Computed values

With r2SCAN+rVV10, we obtain for VMoBr6 [#162] (remark: doubtful: it includes the strain energy of another functional's geometry) a formation energy of -1.16 eV/atom.